Computed values

Task: estimate the one-shot HSE06 on r²SCAN+rVV10 orbitals and geometries result for a freestanding ZrO2 membrane with (011) faces and 8 cation layers, derived from the polar oIII polymorph (Pca2_1) (polar axis along c, 2 H2O adsorbed on each surface and 1 H⁺ transferred from the positive to the negative surface per 38 Å² cell) (remark: not checked against measurements; sensitive to the arrangement of H; the k-mesh can miss a band edge).
Answer: bulk-referenced electron affinity (positive polarization face) 2.45 eV and bulk-referenced electron affinity (negative polarization face) 1.31 eV

Q: What does r²SCAN+rVV10 give for a free-standing (100) film of 6 cation layers cut from antipolar orthorhombic (Pbca) HfO2 (indexed on a 10.0 × 5.2 × 5.0 Å cell, with 1 H2O taken up on each face per 26 Å² cell) (remark: not checked against measurements; sensitive to the arrangement of H; the k-mesh can miss a band edge)?
A: The E_vac − E_CBM(bulk) averaged over both faces is 2.15 eV.